Computed values

Task: estimate the r2SCAN ΔSCF on HSE06 geometries result for a Zr atom (bonded to 6 O at 1.98 to 2.41 Å; 7.3 Å from the defect's centre; 1.5 Å into the orthorhombic Hf0.5Zr0.5O2 from the interface) at an O vacancy with added H (charge +3; 1.4 Å into the amorphous SiO2 from the interface) in a stack of o-phase Hf<sub>0.5</sub>Zr<sub>0.5</sub>O<sub>2</sub>(100) on an amorphous SiO<sub>2</sub> layer (remark: atoms' shifts narrowly missed their lab check; one small model of the interface; the alloy is an ordered stand-in; includes a wider rearrangement of the stack; atoms move off their sites; the passivant doesn't stay bonded at the defect).
Answer: Zr 3d CLS vs. the same atom with the defect absent 0.58 eV